According to r2SCAN, open-framework Si (Si24) has a Debye temperature from elastic constants of 584.0 K. In the lab, Si (phase not stated) shows a Debye temperature of 645 K (low-temperature value).
According to PBEsol, rhombohedral Ni9Ti2Y (R-3m, #166) has a Debye temperature from elastic constants of 451.9 K.
At the PET-OMAD-S (machine-learned potential) level, orthorhombic Al5AsTe4 (Immm, #71) shows a Debye temperature from elastic constants of 288.5 K.
According to PBE0, monoclinic CsTe2Ti (C2/c, #15) has a Debye temperature from elastic constants of 109.0 K.
According to PBEsol, monoclinic Cs2F4H2Si (C2/m, #12) has a Debye temperature from elastic constants of 185.9 K.
According to SevenNet-0 (machine-learned potential), orthorhombic Nb2O6Sr (Pbam, #55) has a Debye temperature from elastic constants of 421.3 K.
According to r2SCAN, triclinic AuNb5 (P-1, #2) has a Debye temperature from elastic constants of 285.9 K.
According to PBEsol, monoclinic Pb6Se5Te (C2/m, #12) has a Debye temperature from elastic constants of 200.4 K.